First-principles data

Si-I, V(Si)-Zn(Si) associate, charge -1, spin 1/2, about Cs symmetry, nucleus: Si with 4 Si at 2.36 to 2.38 Å, 4.01 Å from the atom with the most spin by HSE (remark: the isotropic part lacks core polarization) → weakest principal silicon-29 hyperfine coupling -9.81 MHz, ²⁹Si principal hyperfine coupling constant (intermediate in magnitude) -10.1 MHz, silicon-29 hyperfine interaction along the principal axis of strongest coupling -16.1 MHz
3C-SiC (F-43m), B on Si's site, 3C polytype, charge 0, spin 1/2, about C3v symmetry, nucleus: Si with 4 C at 1.88 to 1.91 Å, 4.9 Å from the atom with the most spin, mean of 3 alike by HSE (remark: the isotropic part lacks core polarization) → weakest principal silicon-29 hyperfine coupling -2.06 MHz, ²⁹Si principal hyperfine coupling constant (intermediate in magnitude) -2.18 MHz, silicon-29 hyperfine interaction along the principal axis of strongest coupling -9.00 MHz